DFT results

## yttrium indate (space group P6$_3$cm)
rMS-RPBEl results
remark: doubtful: it includes the strain energy of another functional's geometry
E$_f$: -2.45 eV per atom

## Ta$_5$MoN$_6$ (space group P-6)
optB88-vdW results
remark: doubtful: it includes the strain energy of another functional's geometry
E$_f$: -1.17 eV per atom

## FePd8Cu2 (space group C2/m)
PET-OMat-S (machine-learned potential) results
E$_f$: -0.09 eV per atom

## CrFePd$_6$ (space group P4/mmm)
MS-PBEl results
remark: doubtful: it includes the strain energy of another functional's geometry
E$_f$: -0.15 eV per atom

## Hf$_4$Ta$_4$GaSi$_3$ (space group P2)
PET-OMat-S (machine-learned potential) results
E$_f$: -0.54 eV per atom

## Sn$_2$Te$_3$ (space group Pnma), ultrathin sheet, 1 layer thick
MACE-MPA-0 (machine-learned potential) results
remark: doubtful: it includes the strain energy of another functional's geometry
E$_f$: -0.15 eV per atom

## Ag2AlGaCl2Br6 (space group P1)
HSE06 results
E$_f$: -1.05 eV per atom

## Li4Bi4SeS3 (space group Cm)
SOGGA results
E$_f$: -0.65 eV per atom

## Ca$_3$Cu$_2$Ga$_9$ (space group Immm)
r2SCAN results
E$_f$: -0.43 eV per atom

## Zr$_2$TiAu (space group P4/mmm)
PBEsol results
E$_f$: -0.30 eV per atom

## IrCo$_2$Ni$_2$Al$_5$ (space group P4mm)
PBEsol results
E$_f$: -0.69 eV per atom

## La$_4$PtCu$_3$ (space group Pmm2)
r2SCAN results
E$_f$: -0.44 eV per atom

## PbAl2TiO6 (space group C2/c)
HSE06 results
E$_f$: -2.68 eV per atom

## In$_5$P$_2$As$_2$Sb (space group Cm)
MACE-MPA-0 (machine-learned potential) results
E$_f$: -0.20 eV per atom

## Sc$_2$SiTe (space group R-3m)
PBEsol results
E$_f$: -0.98 eV per atom

## CaMgPd (space group Pnma)
TM results
remark: doubtful: it includes the strain energy of another functional's geometry
E$_f$: -0.48 eV per atom

## Pd$_4$Au$_3$Al (space group I4/mmm)
WC results
remark: doubtful: it includes the strain energy of another functional's geometry
E$_f$: -0.36 eV per atom

## half-Heusler VRuSb
MACE-MPA-0+D3(BJ) (machine-learned potential) results
E$_f$: -0.21 eV per atom

## LaZn$_3$Al (space group I4mm)
SevenNet-l3i5 (machine-learned potential) results
E$_f$: -0.40 eV per atom

## Ga$_5$Al$_2$Sb$_7$ (space group I-4m2)
LDA results
remark: doubtful: it includes the strain energy of another functional's geometry
E$_f$: -0.11 eV per atom

## CaMgAgAu$_4$ (space group I-4m2)
rVV10 results
remark: doubtful: it includes the strain energy of another functional's geometry
E$_f$: -0.53 eV per atom

## Zr$_3$Ti$_3$Ir$_2$ (space group R32)
PBEsol results
E$_f$: -0.49 eV per atom

## Sc$_4$TaS$_2$ (space group Cmcm)
r2SCAN results
E$_f$: -0.98 eV per atom

## LaYNb$_2$O$_8$ (space group I-4)
LDA results
remark: doubtful: it includes the strain energy of another functional's geometry
E$_f$: -3.53 eV per atom